Simulation summary

According to r²SCAN+rVV10, Ce2 Cs3 S6 Tl1 (C2/m) has a density-of-states mass of conduction electrons of 32 m₀, a CB effective density of states at 300 K of 4.5e+21 cm^-3, an energy separation between the two lowest conduction bands of 0.00 eV, an effective mass of holes of 1.7 m₀, a m_h* (DOS) of 1.9 m₀ and an effective density of states in the valence band at 300 K of 6.4e+19 cm^-3. At the DFT (r2SCAN) level, Al2 S2 Se2 Zn1 (Pm) shows a density-of-states mass of conduction electrons of 0.23 m₀, a CB effective density of states at 300 K of 2.8e+18 cm^-3, an energy separation between the two lowest conduction bands of 0.25 eV, an effective mass of holes of 1.4 m₀, a m_h* (DOS) of 4.0 m₀ and an effective density of states in the valence band at 300 K of 2e+20 cm^-3. At the DFT (r2SCAN) level, Ge1 Na2 S4 Zn1 (I-4) shows a density-of-states mass of conduction electrons of 0.37 m₀, a CB effective density of states at 300 K of 5.6e+18 cm^-3, an energy separation between the two lowest conduction bands of 1.12 eV, an effective mass of holes of 0.92 m₀, a m_h* (DOS) of 0.90 m₀ and an effective density of states in the valence band at 300 K of 2.1e+19 cm^-3. According to r²SCAN+U+rVV10, C14H28CoN2O12 (P-1) has a density-of-states mass of conduction electrons of 15 m₀, a CB effective density of states at 300 K of 1.4e+21 cm^-3, a splitting between the lowest CB and the next like-spin CB of 0.00 eV, an energy offset to the CBM of the other spin channel of 0.01 eV, a m_h* (DOS) of 14 m₀ and an effective density of states in the valence band at 300 K of 1.3e+21 cm^-3. At the DFT (r2SCAN) level, marcasite-type RuSb2 (Pnnm) shows a density-of-states mass of conduction electrons of 1.3 m₀, a CB effective density of states at 300 K of 3.8e+19 cm^-3, an energy separation between the two lowest conduction bands of 0.51 eV, an effective mass of holes of 0.44 m₀, a m_h* (DOS) of 0.70 m₀ and an effective density of states in the valence band at 300 K of 1.5e+19 cm^-3. At the DFT (r2SCAN) level, K2 Li1 P2 Ti1 (Ibam) shows a density-of-states mass of conduction electrons of 3.9 m₀, a CB effective density of states at 300 K of 1.9e+20 cm^-3, a splitting between the lowest CB and the next like-spin CB of 0.27 eV, an effective mass of holes of 8.1 m₀, a m_h* (DOS) of 11 m₀ and an effective density of states in the valence band at 300 K of 9.5e+20 cm^-3. At the DFT (r2SCAN) level, O9 P2 Sn4 (P21/c) shows a density-of-states mass of conduction electrons of 3.1 m₀, a CB effective density of states at 300 K of 1.4e+20 cm^-3, an energy separation between the two lowest conduction bands of 0.00 eV, an effective mass of holes of 3.1 m₀, a m_h* (DOS) of 4.8 m₀ and an effective density of states in the valence band at 300 K of 2.6e+20 cm^-3. According to r²SCAN+U, Co1 Cu2 O7 Sr2 Y1 (Fmmm) has a density-of-states mass of conduction electrons of 1.9 m₀, a CB effective density of states at 300 K of 6.5e+19 cm^-3, a splitting between the lowest CB and the next like-spin CB of 0.00 eV, an energy offset to the CBM of the other spin channel of 0.02 eV, an effective mass of holes of 0.61 m₀ and a m_h* (DOS) of 2.7 m₀. According to DFT (r2SCAN), Rb3Na2NpF9 (P-3m1) has a density-of-states mass of conduction electrons of 27 m₀, a CB effective density of states at 300 K of 3.4e+21 cm^-3, a splitting between the lowest CB and the next like-spin CB of 0.23 eV, a m_h* (DOS) of 40 m₀, an effective density of states in the valence band at 300 K of 6.3e+21 cm^-3 and a valence-band separation E_v1 − E_v2 within the VBM spin channel of 0.00 eV. According to r²SCAN+rVV10, sulvanite-type Cu3VTe4 (P-43m) has a density-of-states mass of conduction electrons of 5.4 m₀, a CB effective density of states at 300 K of 3.2e+20 cm^-3, an energy separation between the two lowest conduction bands of 0.00 eV, an effective mass of holes of 0.54 m₀, a m_h* (DOS) of 1.2 m₀ and an effective density of states in the valence band at 300 K of 3.4e+19 cm^-3. At the r²SCAN+U level, Ag1 F8 Mn1 Na2 (Cmmm) shows a density-of-states mass of conduction electrons of 8.6 m₀, a CB effective density of states at 300 K of 6.3e+20 cm^-3, a splitting between the lowest CB and the next like-spin CB of 1.02 eV, an effective mass of holes of 3.6 m₀, a m_h* (DOS) of 6.2 m₀ and an effective density of states in the valence band at 300 K of 3.8e+20 cm^-3. At the r²SCAN+U level, Cs4Fe3F10 (Cmce) shows a density-of-states mass of conduction electrons of 13 m₀, a CB effective density of states at 300 K of 1.2e+21 cm^-3, a splitting between the lowest CB and the next like-spin CB of 0.21 eV, a m_h* (DOS) of 30 m₀, an effective density of states in the valence band at 300 K of 4.2e+21 cm^-3 and a valence-band separation E_v1 − E_v2 within the VBM spin channel of 0.02 eV. At the r²SCAN+rVV10 level, Ce1 Pu2 Rb3 S6 (C2/m) shows a density-of-states mass of conduction electrons of 8.1 m₀, a CB effective density of states at 300 K of 5.7e+20 cm^-3, a splitting between the lowest CB and the next like-spin CB of 0.00 eV, an energy offset to the CBM of the other spin channel of 0.81 eV, a m_h* (DOS) of 16 m₀ and an effective density of states in the valence band at 300 K of 1.7e+21 cm^-3. At the r²SCAN+U level, Cr1 Na1 O7 P2 (P21/c) shows a density-of-states mass of conduction electrons of 8.5 m₀, a CB effective density of states at 300 K of 6.2e+20 cm^-3, a splitting between the lowest CB and the next like-spin CB of 0.00 eV, an effective mass of holes of 9.8 m₀, a m_h* (DOS) of 10 m₀ and an effective density of states in the valence band at 300 K of 8.4e+20 cm^-3. At the DFT (r2SCAN) level, Ba2 Ge1 (Pnma) shows a density-of-states mass of conduction electrons of 0.34 m₀, a CB effective density of states at 300 K of 4.9e+18 cm^-3, an energy separation between the two lowest conduction bands of 0.57 eV, an effective mass of holes of 0.47 m₀, a m_h* (DOS) of 0.68 m₀ and an effective density of states in the valence band at 300 K of 1.4e+19 cm^-3. According to DFT (r2SCAN), Li3 O8 Pt1 Rh3 (R-3m) has a density-of-states mass of conduction electrons of 3.8 m₀, a CB effective density of states at 300 K of 1.9e+20 cm^-3, an energy separation between the two lowest conduction bands of 0.00 eV, an effective mass of holes of 5.3 m₀, a m_h* (DOS) of 10 m₀ and an effective density of states in the valence band at 300 K of 8.2e+20 cm^-3.